Formula, Space group, System, Functional, Remark, Work function [eV]
AsSn3Te2, C2/m, "(001)-oriented surface, 6.6 Å film", vdW-DF3-opt1, -, 4.8
Al2Pt3, P6_3/mmc, "(10-10)-oriented surface, 9.3 Å film", DFT-PBEsol, -, 4.6
Ni5Se2Si, -, "Ni_Se^0 center in a sheet, 32-atom cell", optB86b-vdW, doubtful, 4.6
Al3Ga2Mg2, C2/m, "(100)-oriented surface, 4.7 Å film", DFT-HSE06, -, 4.1
AsAuN2V4, P-6m2, "(11-20)-oriented surface, 7.5 Å film", DFT-PBEsol, -, 4.4
V2MnPd8, -, "(100) film, about 13 Å thick (on the ordered crystal's own axes), with Au for the outermost Pd", DFT-HSE06, doubtful, 4.1
CGa2Nb3, P4_132, "(001)-oriented surface, 7.0 Å film", SOGGA, -, 3.8
Cr4V5, I4/mmm, "(110)-oriented surface, 6.1 Å film", DFT-PBEsol, -, 4.9